[PBEsol+D3(BJ)] (100)-oriented AgCu₂Al surface (Pmmn), 12.9 Å film: density of states N(E) averaged over approximately EF ± 0.2 eV = 0.391 states/eV per atom
[hybrid DFT (HSE06)] CsRbCd₂OSe₂ (P-1): atomic volume = 29.1 A^3/atom
[DFT (r2SCAN)] YScAuAg (F-43m), neutral Oᵢ defect, 32-atom cell, from the pure elements (remark: doubtful: a label or description may not fit the structure that was computed): ΔEf = -4.09 eV
[revTPSS] Y₃Ir₂RhZn₃ (P-62m): density of states N(E) averaged over approximately EF ± 0.4 eV = 0.500 states/eV per atom